{"formula": "low-density amorphous InGaZnO4 (4.75 g/cm³)", "case": "O atom (bonded to 1 In and 2 Ga at 1.85 to 2.04 Å), quenched structure 3, no defects", "xc": "r2SCAN with semicore states", "remark": "such values missed their lab check; a learned potential made the glass", "¹⁷O C_Q [MHz]": 5.44}